DFT results

V3ReB4 [Cm, #8] | DFT-PBE | volume 9 Å³/atom
La2AgIn [Fm-3m, #225] | DFT (r2SCAN) | density 6.96 g/cm³ | energy above competing phases 18 meV/atom | cohesive energy 3.73 eV/atom | states at Fermi level 0.83 per eV per atom